Calculated properties

BaZnPF (P4/nmm, No. 129), element: Zn by PBEsol, harmonic -> PBEsol frequency of the lowest zone-center optical mode (imaginary given as negative) 75 cm⁻¹, PBEsol wavenumber of the highest mode at q = 0 with no LO-TO correction 317 cm⁻¹, PBEsol-calculated frequency of the lowest-lying cell-doubling phonon (negative for an unstable mode) 44 cm⁻¹, GGA-PBEsol frequency of the leading phonon instability (negative, 0 if absent) 0 cm⁻¹, maximum lattice vibrational frequency at the PBEsol level 365 cm⁻¹, centroid of the PBEsol phonon density of states 175 cm⁻¹
Ba$_{2}$PtAu (Amm2, No. 38) by anisotropic Eliashberg theory in PBEsol -> T$_{c}$ obtained by solving the anisotropic Eliashberg equations 0.0 K
Rb$_{2}$Ti$_{6}$O$_{13}$ (C2/m, No. 12) by HSE06 -> formation energy -3.03 eV/atom
Lu2OH2I2 (R3m) by r2SCAN with spin-orbit coupling -> valley splitting at the valence band maximum (r2SCAN) 0.000 meV
Al$_{2}$CF$_{2}$ (I-4m2, No. 119) by r2SCAN+D4 -> mean atomic volume 12.2 Å³ per atom
ErVO$_{4}$ (I4$_{1}$/a, No. 88) by HSE06 (remark: 4f levels left out) -> computed smallest direct band-gap energy E$_{g}$,dir 4.27 eV
SrZnSnSe$_{4}$ (I222, No. 23) by r2SCAN+rVV10 -> mean refractive index change per unit pressure 37.54 10⁻³ per GPa, maximum stress-optic coefficient 22.38 per TPa, highest AO figure of merit for longitudinal acoustic waves 59.79 10⁻¹⁵ s³/kg, largest Brillouin scattering figure of merit n⁷p²/ρv 1626 10⁻⁹ m² s/kg
Li$_{2}$NiSi (P6$_{3}$/mmc, No. 194) by PBEsol -> computed band gap E$_{g}$ 0.00 eV
NaLiPd2 (Imm2) by r2SCAN -> mass density 6.51 g/cm^3, E$_{compound}$ − E$_{competing}$ phases 58 meV per atom, atomization energy per atom 2.93 eV/atom, total density of states (TDOS) at E$_{F}$ 0.28 per eV per atom
SnGeS$_{2}$ (Pmc2$_{1}$, No. 26) by a calculation of effective masses (r2SCAN on HSE06's structure, without spin-orbit coupling) -> hole effective mass in the lightest direction 0.43 m0, maximum eigenvalue of the hole effective-mass tensor 1.22 m0, VB1–VB2 splitting at the VBM 0.34 eV, minimum energy separation to the next conduction band for states near the CBM 0.23 eV, minimum VB1–VB2 splitting over states near the VBM 0.19 eV, r2SCAN max(m$_{e}$*, m$_{h}$*) over all directions 1.22 m0
Cu3Sn (Pnma) by r2SCAN -> net magnetic moment μ 0.00 μB/atom
RhAsSe (P2$_{1}$3, No. 198) by Boltzmann equation in r2SCAN -> r2SCAN direction-averaged lattice thermal conductivity κ$_{L}$ at 300 K 26.5 W/mK
La6YTh (P3m1) by PBEsol -> ξ$_{0}$ (clean limit) 17 nm, electron–phonon coupling constant times mean square phonon energy 88 meV², spread of SC gap Δ(k) over the FS 25 %, London magnetic penetration depth of the defect-free crystal 91 nm, ω$_{log}$ 7.1 meV
Li$_{2}$Sn$_{2}$Te$_{3}$ (R-3m, No. 166) by r2SCAN -> net magnetic moment μ 0.00 μB/atom
Ca(SCN)2 (C2/c) by HSE06 -> computed band gap E$_{g}$ 4.60 eV
SrSbSe$_{2}$F (P2$_{1}$/c, No. 14) by r2SCAN+rVV10 with independent particles and HSE06's gap -> high-frequency dielectric constant ε$_{∞}$ in the independent-particle approximation 8.96, polarization anisotropy of the absorption onset 0.77 eV, theoretical maximum solar cell efficiency for a film 500 nm thick 32.0 %, linear absorption coefficient at a wavelength of 589 nm 19.23 per μm
perovskite CsCdF3 by HSE06, on the structure from r2SCAN -> ion-clamped dielectric constant from the HSE06 hybrid functional 2.42
Na$_{2}$AlBS$_{4}$ (C2, No. 5) by r2SCAN+rVV10 -> wavenumber of the lowest optical phonon at the Γ point 82 cm⁻¹, wavenumber of the highest vibrational mode at the Brillouin zone center with TO–LO splitting 667 cm⁻¹, average polar-mode frequency ⟨ω⟩ 114 cm⁻¹
LiW$_{2}$N$_{4}$H$_{3}$ (P3m1, No. 156) by vdW-DF3-opt2 -> formation energy -0.63 eV/atom
Li$_{4}$MgAl (Immm, No. 71) by isotropic Eliashberg theory in r2SCAN -> superconducting transition temperature from isotropic Eliashberg theory 0.3 K
Sr$_{2}$PbLaI$_{3}$ (P4/mmm, No. 123) by r2SCAN+rVV10 -> formation energy -1.45 eV/atom
BaHAsO$_{3}$ (P2$_{1}$/m, No. 11) by r2SCAN -> formation energy -1.96 eV/atom
LiBa(CO$_{3}$)F (P-6, No. 174) by r2SCAN (remark: without LO-TO splitting) -> highest phonon wavenumber at q = 0 (without LO–TO splitting) 1437 cm⁻¹
Sr8Al12O21Te2 (P1) by r2SCAN with independent particles and HSE06's gap, at long wavelengths -> static birefringence Δn (IPA) 0.136, n(0) (IPA) 1.87